Task: estimate the GGA-PBEsol result for Cr5Se8 in P-3m1 (at 2 gigapascals).
Answer: net moment 1.01 μB per atom

Q: What does GGA-PBE give for rutile vanadium(IV) oxide?
A: The net moment is 0.33 μB per atom.